Simulation summary

Task: estimate the r2SCAN+rVV10 result for Ta4Se9 (P3m1, No. 156) (remark: the magnetic order is undecided).
Answer: largest atomic moment 0.12 μB, magnetisation 0.02 T and size of the spin polarisation at Fermi level 35 %

Task: estimate the DFT-r2SCAN result for RhAuSn3 (R3m, No. 160).
Answer: bulk modulus 92 GPa

Q: What does revTPSS give for IrPt (C2/m, No. 12)?
A: The volume is 14.5 Å³ per atom.

Q: What does DFT-r2SCAN give for Tl2Ti2O7 (Fd-3m)?
A: The bulk modulus is 181 GPa.

Q: What does DFT-r2SCAN give for BiSbP6 (P213, No. 198)?
A: The formation energy is 0.09 eV per atom.

Task: estimate the DFT-r2SCAN result for the (001) facet of ordered Hf0.5ZrTi0.5Si3Se (P4mm, No. 99) (remark: on the Si side of (001), next to Si).
Answer: energy of H2's fragments side by side in r2SCAN -0.67 eV

Q: What does DFT-r2SCAN give for the (201) facet of ordered Ba0.5Sr0.5TiO3 (P4/mmm, No. 123)?
A: The surface energy is 1.19 J/m².

Q: What does DFT-r2SCAN give for Ti3Co4Be7Si (R-3m, No. 166)?
A: The shear modulus is 104 GPa and the Young's modulus is 253 GPa.

Task: estimate the DFT-r2SCAN result for an interstitial hydrogen atom (H_i) in PtSnGe (R-3m, No. 166).
Answer: binding energy of one added H atom -0.30 eV, volume that one added H atom takes up 6.5 Å³ and change of the cell's net moment with one H atom added 0.00 μB

Task: estimate the DFT-r2SCAN result for the (100) facet of LiGdSi2N4 (Pca21, No. 29).
Answer: surface energy 2.03 J/m²

Q: What does DFT-r2SCAN give for CoFeN (P4mm, No. 99)?
A: The volume is 9.8 Å³ per atom.

Task: estimate the r2SCAN+rVV10 result for Cs2LiAlAs2 (Cmce, No. 64).
Answer: volume 28.2 Å³ per atom

Task: estimate the r2SCAN+rVV10 result for the (11-20) facet of LaSi2 (lanthanum disilicide) (P6/mmm, No. 191).
Answer: surface energy 0.90 J/m²

Q: What does DFT-r2SCAN give for Fe2Pd6B (Fm-3m, No. 225)?
A: The density is 10.06 g/cm³, the energy above competing phases is 34 meV/atom, the cohesive energy is 4.63 eV/atom and the states at Fermi level is 0.29 per eV per atom.

Task: estimate the r2SCAN+rVV10 result for TiNb3S6 (Pmma, No. 51) (remark: the magnetic order is undecided).
Answer: largest atomic moment 0.81 μB, magnetisation 0.07 T and size of the spin polarisation at Fermi level 79 %

Q: What does r2SCAN+rVV10 give for TlPbCl3 (thallium lead trichloride) (Pnma, No. 62)?
A: The volume is 30.6 Å³ per atom.